Computed values

## O vacancy with 2 F added, near the interface between amorphous SiO2 and the amorphous InGaZnO4 beneath it (model 2), a-InGaZnO4 side of interface 1, d = 3.2 Å
HISS results
remark: one site in one model; a nearby site is lower; a lower state of another sort isn't counted; a lower structure may be missing; includes a wider rearrangement of the stack; not checked against measurements
passivation energy with respect to molecular F2 for E_F at midgap of amorphous InGaZnO4 (exothermic < 0): -6.65 eV
passivation energy from 2 HF with H2 as by-product, negative when exothermic, Fermi level mid-gap in amorphous InGaZnO4: -0.57 eV

## O vacancy with added F near the amorphous HfO2/amorphous In2O3 interface, a-HfO2 side of interface 1, d = 1.0 Å
hybrid DFT (HSE06) results
remark: one site in one model; a lower structure may be missing; not checked against measurements
passivation energy with respect to molecular F2 for E_F at midgap of amorphous In2O3 (exothermic < 0): -3.24 eV
defect passivation energy using HF precursor, 1/2 H2 released, mid-gap Fermi level of amorphous In2O3 (negative = energy released): -0.33 eV

## an O vacancy with added 2 F near the interface of amorphous Al2O3 on amorphous In3GaZn2O8, 0.4 Å into the amorphous In3GaZn2O8 from interface 1
HISS results
remark: one site in one model; a lower structure may be missing; not checked against measurements
passivation energy with respect to molecular F2 for E_F at midgap of amorphous In3GaZn2O8 (exothermic < 0): -4.95 eV
passivation energy from 2 HF with H2 as by-product, negative when exothermic, Fermi level mid-gap in amorphous In3GaZn2O8: 1.13 eV

## an O vacancy with added 2 F near the interface of amorphous Al2O3 on amorphous InGaZn4O7, 0.7 Å into the amorphous Al2O3 from interface 1
HISS results
remark: one site in one model; includes a wider rearrangement of the stack; a lower structure may be missing; not checked against measurements
passivation energy with respect to molecular F2 for E_F at midgap of amorphous InGaZn4O7 (exothermic < 0): -5.22 eV
passivation energy from 2 HF with H2 as by-product, negative when exothermic, Fermi level mid-gap in amorphous InGaZn4O7: 0.87 eV

## regular As-As bond with added F near the interface of Al2O3 on As-terminated In0.5Ga0.5As(001), 1.2 Å inside the In0.5Ga0.5As from interface 1, where its top As-terminated (001) surface meets Al2O3
DFT (r2SCAN) results
remark: one site in one model; the passivant doesn't stay bonded at the defect; includes a wider rearrangement of the stack; not checked against measurements
passivation energy referenced to molecular F2 (negative = exothermic, E_F at mid-gap of In0.5Ga0.5As): -4.61 eV
passivation reaction energy (negative if exothermic) from HF, releasing 1/2 H2 (Fermi level at mid-gap of In0.5Ga0.5As): -1.79 eV

## •Si≡C3 center with F added close to the interface of Al2O3 with (0001)-oriented 4H-SiC, 0.9 Å deep in 4H-SiC, interface 1, Si-face (0001) 4H-SiC/Al2O3
DFT (r2SCAN) results
remark: one site in one model; the site was built around H, so may be tight; a lower structure may be missing; not checked against measurements
reaction energy ΔE for passivation with F2 molecules as the atom reservoir (ΔE < 0 if exothermic, E_F at midgap in 4H-SiC): -5.88 eV
passivation reaction energy (negative if exothermic) from HF, releasing 1/2 H2 (Fermi level at mid-gap of 4H-SiC): -3.07 eV

## Si dangling bond (backed by two O and one Ge) with added F near the interface of SiO2 on Ge(001), a-SiO2 side of interface 2, d = 1.1 Å
HISS results
remark: one site in one model; the site was built around H, so may be tight; a lower structure may be missing; not checked against measurements
passivation reaction energy referenced to molecular F2 (E_F at Ge mid-gap, negative = exothermic): -5.07 eV
ΔE_pass (from HF, 1/2 H2 released, E_F at Ge midgap, negative if exothermic): -2.03 eV

## O vacancy with added F near the amorphous HfO2/amorphous InGa3Zn2O8 interface, a-InGa3Zn2O8 side of interface 2, d = 0.7 Å
DFT (r2SCAN) results
remark: one site in one model; a lower structure may be missing; not checked against measurements
passivation energy with respect to molecular F2 for E_F at midgap of amorphous InGa3Zn2O8 (exothermic < 0): -3.50 eV
defect passivation energy using HF precursor, 1/2 H2 released, mid-gap Fermi level of amorphous InGa3Zn2O8 (negative = energy released): -0.69 eV

## undercoordinated C site (three Si neighbors, one dangling bond) to which F has been added near the boundary between SiO2 and the polar planes of 4H-SiC, 0.9 Å deep in 4H-SiC, interface 2, C-face (000-1) 4H-SiC/SiO2
DFT (r2SCAN) results
remark: one site in one model; the site was built around H, so may be tight; a lower structure may be missing; not checked against measurements
reaction energy ΔE for passivation with F2 molecules as the atom reservoir (ΔE < 0 if exothermic, E_F at midgap in 4H-SiC): -3.04 eV
passivation reaction energy (negative if exothermic) from HF, releasing 1/2 H2 (Fermi level at mid-gap of 4H-SiC): -0.23 eV

## O vacancy with added F near the interface of Al2O3 on Al0.25Ga0.75N(0001), interface 1 between Al0.25Ga0.75N (Ga face, (0001)) and amorphous Al2O3, 0.8 Å into the Al2O3
hybrid DFT (HSE06) results
remark: one site in one model; a nearby site is lower; a lower state of another sort isn't counted; a lower structure may be missing; not checked against measurements
passivation energy referenced to molecular F2 (negative = exothermic, E_F at mid-gap of Al0.25Ga0.75N): -5.07 eV
passivation reaction energy (negative if exothermic) from HF, releasing 1/2 H2 (Fermi level at mid-gap of Al0.25Ga0.75N): -2.17 eV

## O vacancy with added F near the interface of SiO2 on the polar faces of GaN, interface 1 between GaN (Ga face, (0001)) and amorphous SiO2, 0.7 Å into the SiO2
hybrid DFT (HSE06) results
remark: one site in one model; not checked against measurements
passivation energy referenced to molecular F2 (negative = exothermic, E_F at mid-gap of GaN): -5.43 eV
passivation reaction energy (negative if exothermic) from HF, releasing 1/2 H2 (Fermi level at mid-gap of GaN): -2.52 eV

## a Ge dangling bond (backed by two Si and one Ge) with added F near the interface of SiO2 on relaxed Si0.25Ge0.75(001), 0.9 Å into the Si0.25Ge0.75 from interface 1
DFT (r2SCAN) results
remark: one site in one model; the site was built around H, so may be tight; a lower structure may be missing; not checked against measurements
passivation energy referenced to molecular F2 (negative = exothermic, E_F at mid-gap of Si0.25Ge0.75): -3.95 eV
passivation reaction energy (negative if exothermic) from HF, releasing 1/2 H2 (Fermi level at mid-gap of Si0.25Ge0.75): -1.13 eV

## an O vacancy with added 2 F near the interface of HfO2 on Si(001), 0.3 Å into the amorphous HfO2 from interface 1, the upper (001) face of Si against HfO2
hybrid DFT (HSE06) results
remark: one site in one model; the defect moves or rebonds away from this site; a nearby site is lower; not checked against measurements
passivation reaction energy referenced to molecular F2 (E_F at Si mid-gap, negative = exothermic): -8.13 eV
passivation reaction energy (negative if exothermic) from 2 HF, releasing H2 (Fermi level at mid-gap of Si): -2.32 eV

## O vacancy with added F near the amorphous Al2O3/amorphous InGaZnO4 interface, a-Al2O3 side of interface 1, d = 2.0 Å
HISS results
remark: one site in one model; a lower structure may be missing; not checked against measurements
passivation energy with respect to molecular F2 for E_F at midgap of amorphous InGaZnO4 (exothermic < 0): -4.01 eV
defect passivation energy using HF precursor, 1/2 H2 released, mid-gap Fermi level of amorphous InGaZnO4 (negative = energy released): -0.97 eV

## Si dangling bond (backed by two Si and one O) with added F near the interface of HfO2/nitrided SiO2 on Si(001), d = 0.4 Å into Si, interface 4: lower Si(001)/SiO2
DFT (r2SCAN) results
remark: one site in one model; the site was built around H, so may be tight; a lower structure may be missing; not checked against measurements
passivation reaction energy referenced to molecular F2 (E_F at Si mid-gap, negative = exothermic): -5.47 eV
ΔE_pass (from HF, 1/2 H2 released, E_F at Si midgap, negative if exothermic): -2.65 eV

## O vacancy with added F near the amorphous HfO2/amorphous InGaZnO4 interface, a-HfO2 side of interface 1, d = 1.9 Å
HISS results
remark: one site in one model; includes a wider rearrangement of the stack; a lower structure may be missing; not checked against measurements
passivation energy with respect to molecular F2 for E_F at midgap of amorphous InGaZnO4 (exothermic < 0): -2.08 eV
defect passivation energy using HF precursor, 1/2 H2 released, mid-gap Fermi level of amorphous InGaZnO4 (negative = energy released): 0.96 eV

## an O vacancy with added 2 F near the interface of amorphous Al2O3 on bixbyite In2O3(001), 7.3 Å into the bixbyite In2O3 from interface 1
DFT (r2SCAN) results
remark: one site in one model; not checked against measurements
ΔE_pass (vs. molecular F2, E_F at bixbyite In2O3 midgap, negative if exothermic): -5.91 eV
passivation reaction energy (negative if exothermic) from 2 HF, releasing H2 (Fermi level at mid-gap of bixbyite In2O3): -0.28 eV

## Si dangling bond (backed by three O) with added F near the interface of SiO2 on Si0.75Ge0.25(110) strained to Si, a-SiO2 side of interface 2, d = 4.3 Å
hybrid DFT (HSE06) results
remark: one site in one model; the site was built around H, so may be tight; a lower structure may be missing; not checked against measurements
passivation energy referenced to molecular F2 (negative = exothermic, E_F at mid-gap of Si0.75Ge0.25): -6.01 eV
passivation reaction energy (negative if exothermic) from HF, releasing 1/2 H2 (Fermi level at mid-gap of Si0.75Ge0.25): -3.10 eV

## Si_3≡Si• + F near the Si2N2O/Si(001) interface, 1.0 Å deep in Si, measured from interface 2
HISS results
remark: one site in one model; the site was built around H, so may be tight; a lower structure may be missing; not checked against measurements
passivation reaction energy referenced to molecular F2 (E_F at Si mid-gap, negative = exothermic): -4.82 eV
ΔE_pass (from HF, 1/2 H2 released, E_F at Si midgap, negative if exothermic): -1.78 eV

## a Ge dangling bond (backed by two Ge and one O) with added F near the interface of Al2O3 on Ge(001), 0.8 Å into the Ge from interface 1, the upper (001) face of Ge against Al2O3
hybrid DFT (HSE06) results
remark: one site in one model; the site was built around H, so may be tight; a lower structure may be missing; the passivant also bonds to other atoms; not checked against measurements
passivation reaction energy referenced to molecular F2 (E_F at Ge mid-gap, negative = exothermic): -3.93 eV
ΔE_pass (from HF, 1/2 H2 released, E_F at Ge midgap, negative if exothermic): -1.02 eV

## Si dangling bond (backed by three O) with added F near the interface of nitrided SiO2 on Si(001), a-SiO2 side of interface 1, d = 5.9 Å
DFT (r2SCAN) results
remark: one site in one model; the site was built around H, so may be tight; a lower structure may be missing; not checked against measurements
passivation reaction energy referenced to molecular F2 (E_F at Si mid-gap, negative = exothermic): -5.96 eV
ΔE_pass (from HF, 1/2 H2 released, E_F at Si midgap, negative if exothermic): -3.14 eV

## O vacancy with added F near the amorphous HfO2/amorphous InGaZn4O7 interface, a-InGaZn4O7 side of interface 1, d = 1.8 Å
HISS results
remark: one site in one model; a lower structure may be missing; not checked against measurements
passivation energy with respect to molecular F2 for E_F at midgap of amorphous InGaZn4O7 (exothermic < 0): -2.53 eV
defect passivation energy using HF precursor, 1/2 H2 released, mid-gap Fermi level of amorphous InGaZn4O7 (negative = energy released): 0.51 eV

## Si dangling-bond defect (one Ge, one O and one Si neighbor) after F addition near the boundary between HfO2/SiO2 and Si0.5Ge0.5(001) strained to the Si lattice parameter, distance into Si0.5Ge0.5 from interface 1: 0.6 Å (upper (001) face of Si0.5Ge0.5, SiO2 overlayer)
hybrid DFT (HSE06) results
remark: one site in one model; the site was built around H, so may be tight; a lower structure may be missing; not checked against measurements
passivation energy referenced to molecular F2 (negative = exothermic, E_F at mid-gap of Si0.5Ge0.5): -5.20 eV
passivation reaction energy (negative if exothermic) from HF, releasing 1/2 H2 (Fermi level at mid-gap of Si0.5Ge0.5): -2.29 eV